DFT results

| Compound | Space group | Theory | Atomic volume [Å³/atom] |
|---|---|---|---|
| double perovskite Cs2AgAlBr6 | Fm-3m, cubic | HSEsol | 30 |